Computed values

| compound | symmetry | method | result |
|---|---|---|---|
| Ga$_{2}$SiSe | #122 | SCAN0 | strong-absorption onset (α = 10 μm⁻¹) 3.094 eV; optical reflectance for 589 nm light 28.53 %; n(589 nm) 3.293; extinction coefficient at 589 nm 0.000; n(193 nm) 2.238; extinction coefficient at 193 nm 2.889 |
| Pb$_{2}$SnCdTe$_{4}$ | #166 | N12-SX | computed E$_{gap}$ 0.53 eV |